Q: What does HSE06 give for the Va(Hf)–Va(O) complex in ferroelectric orthorhombic HfO2 (charge -1, spin 1/2, on the O site with 3 Hf at a mean 2.10 Å, about C1 symmetry) (remark: this charge is never the stable one; the electron may be partly the host's own)?
A: The total spin population on the Hf atoms is -0.03 electrons and the total spin population on the O atoms is 1.03 electrons.